Simulation summary

r2SCAN predicts that a carbon atom occupying a nitrogen lattice site (next to 1 Nb and 1 Ta) in N<sub>4</sub>NbO<sub>4</sub>Ta<sub>3</sub> (Cm) (12.5% C doping) has a net spin moment of the cell of 1 μB and a largest spin moment on one atom of 0.306 μB.
WC predicts that the body-centered cubic Nb(0 0 1) surface (slab thickness = 4.9 Å) (remark: doubtful: it includes the strain energy of another functional's geometry) has a surface energy of 2.47 J/m2. In experiments on Nb (Im-3m), the mean surface energy is 2.21 J/m² (at melting point, in vacuum, zero creep).
LDA gives a nanosheet of 1T-PtSSe (1 monolayer) (remark: doubtful) an ionization potential of 6.53 eV.
r2SCAN predicts that a calcium atom occupying a lithium lattice site (next to 4 Bi and 4 Li) in cubic BiLi<sub>3</sub> (Fm-3m) (substituted fraction x = 1/24) (remark: doubtful) has a substitution energy of 0.85 eV.
PBEsol predicts that a sulfur atom occupying a nitrogen lattice site (site 6 of 6) in Al<sub>3</sub>Ga<sub>2</sub>InN<sub>6</sub> (P3m1) (substituted fraction x = 1/18) (remark: doubtful) has a net spin moment of the cell of 0.124 μB and a largest spin moment on one atom of 0.011 μB.
PBE+D3 predicts that Cd substituting for Ga (site 2 of 2) in In2Ga2SSe3 (P3m1) (1 in 8) (remark: doubtful: it includes the strain energy of another functional's geometry) has a substitution energy of 0.70 eV.
r2SCAN gives InO<sub>8</sub>ScTa<sub>2</sub> (Cm) a density of 7.017 g/cm³, a mean distance to the nearest neighbour of 1.959 Å, a lattice constant a of 15.80 Å, a lattice constant b of 3.709 Å, a lattice constant c of 5.247 Å and a β of the conventional cell of 90.48 °.
PBEsol predicts that the CGe<sub>6</sub>Si(11-20) surface (P3m1) (slab thickness = 7.6 Å) (remark: doubtful) has a work function of 4.43 eV.
SevenNet-l3i5+D3(BJ) (machine-learned potential) gives a neutral vacancy on the tungsten sublattice in MoSi<sub>6</sub>W<sub>2</sub> (C222) (relative to the pure elements, supercell of 36 atoms) a formation energy of 2.65 eV.
optB88-vdW predicts that a neutral vacancy on the selenium sublattice (site 2 of 3) in MoSSe<sub>3</sub>Ta (P3m1) (relative to the pure elements, supercell of 24 atoms) (remark: doubtful: it includes the strain energy of another functional's geometry) has a formation energy of 2.28 eV.
PBEsol gives a chlorine atom occupying a carbon lattice site in ordered Hf<sub>0.5</sub>Zr<sub>0.5</sub>C (R-3m) (substituted fraction x = 1/14) a substitution energy of 0.01 eV.
PBE predicts that the ordered Si<sub>0.5</sub>Ge<sub>0.25</sub>Sn<sub>0.25</sub>(11-20) surface (R3m) (H-terminated 6.2 Å slab) has a distance between the film's outermost nuclei other than H of 4.339 Å and a shortest distance between two atoms other than H of 2.379 Å.
LDA gives a neutral Sb-on-In antisite (next to 1 As and 3 Sb) in In2AsSb (P3m1) (36-atom cell) (remark: doubtful) a net spin moment of the cell of 0.000 μB.
LAK gives a neutral vacancy on the germanium sublattice in C<sub>2</sub>GeSi<sub>2</sub>Sn (P3m1) (24-atom host supercell) a density of states within about 0.4 eV of the Fermi level of 0.161 states/eV per atom.
RPBE gives a zinc atom occupying a gold lattice site in Al<sub>5</sub>AuW<sub>2</sub> (P4/mmm) (substituted fraction x = 1/4) (remark: doubtful: it includes the strain energy of another functional's geometry) a substitution energy of -0.98 eV.
PET-OMAD-S+D3(BJ) (machine-learned potential) predicts that a nanosheet of SSeSn (P2<sub>1</sub>/m) (2 layers thick) has a cleavage energy of 0.55 J/m2.
r²SCAN+D3(BJ) predicts that the ordered HgSe<sub>0.5</sub>Te<sub>0.5</sub>(1 1 0) surface (Pmc2<sub>1</sub>) (slab thickness = 7.7 Å) (remark: doubtful: it includes the strain energy of another functional's geometry) has a surface energy of 0.22 J/m2.
HSE06@PBE predicts that N substituting for O (site 2 of 6) in HfZr3O8 (Amm2) (12.5% N) (remark: doubtful) has a calculated widest gap near the Fermi level of 2.136 eV.
PBEsol predicts that B2 RuSc (Pm-3m) has a calculated band gap of 0.00 eV.
LDA gives a nanosheet of MoS<sub>3</sub>Se<sub>3</sub>W<sub>2</sub> (Cm) (1 monolayer) (remark: doubtful) an electron affinity of 4.13 eV.
LDA predicts that the GeSi<sub>2</sub>(1 0 0) surface (Imm2) (H-terminated 7.8 Å slab) has an electron affinity of 3.63 eV.
PBEsol predicts that Al<sub>3</sub>Au<sub>3</sub>Ni<sub>2</sub> (P4mm) has a density of states within about 0.2 eV of the Fermi level of 0.379 states/eV per atom.
MACE-MPA-0 (machine-learned potential) gives MoO<sub>9</sub>ReW (P2/m) (remark: doubtful: the cell and its end members may not have kept one structure) an energy of mixing from W2MoO9 and Re2MoO9 in the Cmmm structure of -0.103 meV/atom.
SCAN predicts that the wurtzite AsGa(10-10) surface (slab thickness = 13.7 Å) (remark: doubtful: it includes the strain energy of another functional's geometry) has a surface energy of 0.62 J/m2. Measurements on AsGa (F-43m) find a surface energy of 0.76 J/m² ((110) face, fracture surface energy).